Computed values

Task: estimate the r2SCAN+rVV10 result for Hg7Cd24MoTe32 (space group P-42m).
Answer: atomic volume 34.5 Å3/atom

Task: estimate the r2SCAN+rVV10 result for Ag2SnSeS2 (space group Cmc21).
Answer: atomic volume 25.1 Å3/atom